Simulation summary

DFT-PBEsol predicts that TiSiTaC$_{3}$ [Imm2] has an E$_{form}$ of -0.24 eV/atom. DFT-r2SCAN predicts that CsK2BiO4 [I-42m] (at 5 GPa) has a calculated bandgap energy of 2.42 eV. r2SCAN+D3(BJ) gives CdZnOS [Cc] an orientationally averaged effective hole mass (harmonic average) of 0.375 m₀ and a formation energy referenced to the I-42d phases of Cd$_{2}$OS and Zn$_{2}$OS of -4.808 meV per atom. PBEsol+SOC gives Ru$_{2}$SiGe$_{3}$ [P3m1] an average DOS within approximately ±0.2 eV of the Fermi level of 0.488 states/eV per atom. DFT-r2SCAN gives Rb2Zn2OSe2 [C2/m] (-2% uniaxial strain along [100]) (remark: without LO-TO splitting) an ω$_{max}$(Γ) of 677 cm-1. PET-OMat-S (machine-learned potential) gives MoSrF$_{6}$ [P312] (-0.8% biaxial strain in the (11-20) plane) a wavenumber of the lowest-lying optical phonon at the Brillouin zone centre (negative if imaginary) of 58.74 cm-1. DFT-r2SCAN predicts that TiCo3Ga4 [P4/mmm] has a density ρ of 8.372 g/cc, an average nearest-neighbor distance ⟨d$_{NN}$⟩ of 2.500 angstrom, a cell parameter a of 2.816 angstrom, a cell length c of 12.59 angstrom and an average of the 14 shortest interatomic distances from the Ti site of 2.878 angstrom. r2SCAN+D3(BJ) predicts that SbNS$_{2}$F$_{6}$ [C2/m] (at 2 GPa) has a wavenumber of the lowest-lying optical phonon at the Brillouin zone centre (negative if imaginary) of 70.80 cm-1. GAM predicts that Mo2Ru3Ni [P-6m2] has an E$_{form}$ of 0.13 eV/atom. DFT-HSE06 predicts that ZnMg$_{3}$O$_{4}$ [Pm-3m] has a calculated bandgap energy of 4.07 eV. DFT (LDA) gives Al$_{2}$CF$_{2}$ [P-3m1] an E$_{form}$ of -1.88 eV/atom. DFT-HSE06 gives ZrY$_{2}$O$_{5}$ [Cmcm] a calculated minimum direct band gap of 3.488 eV. DFT-HSE06 gives VW$_{2}$Ti$_{3}$ [P4/mmm] (remark: not the ground state; doubtful: it relaxed to a cell whose proportions differ from the given one's by over 8%) a wavenumber of the lowest-lying optical phonon at the Brillouin zone centre (negative if imaginary) of 65.72 cm-1. PET-MAD-S 1.6 (machine-learned potential) gives ZrCaK$_{2}$S$_{4}$ [P2/m] a wavenumber of the lowest-lying optical phonon at the Brillouin zone centre (negative if imaginary) of 76.05 cm-1. rVV10 predicts that Al$_{4}$GaAs$_{3}$Sb$_{2}$ [R3m] has an orientationally averaged effective hole mass (harmonic average) of 0.148 m₀. MACE-MPA-0 (machine-learned potential) predicts that SrAuSn [P63/mmc] has a G$_{H}$ of 21.16 GPa, an isotropic Young's modulus in the Voigt–Reuss–Hill (VRH) scheme of 53.67 GPa, an elastic constant C$_{11}$ of 89.44 GPa, an elastic constant C$_{12}$ of 41.82 GPa, an elastic constant C$_{13}$ of 25.88 GPa and an elastic constant C$_{33}$ of 34.23 GPa.